compound & symmetry & system & method & result \\
\hline
Na2Tl3Br5 & - & (100) film, about 13 Å thick (on the ordered crystal's own axes), with Ag for the outermost Tl & HSE06 hybrid DFT & theoretical smallest direct gap 3.684 eV \\
Ru$_{3}$Rh$_{2}$CoAl$_{6}$ (001) surface & Immm & 6.3 Å thin film & DFT (PBEsol) & density of states within about 0.2 eV of the Fermi level 0.727 states/eV per atom \\
SnGe$_{5}$ & P2$_{1}$ & - & HSE06 hybrid DFT & theoretical widest gap near the Fermi level 0.667 eV; theoretical gap between filled and empty levels 0.667 eV \\
Ag4Cu & P4/mmm & (110) surface, 8.0 Å film & PET-MAD-S 1.6 (machine-learned potential) & surface energy 1.10 J/m2 \\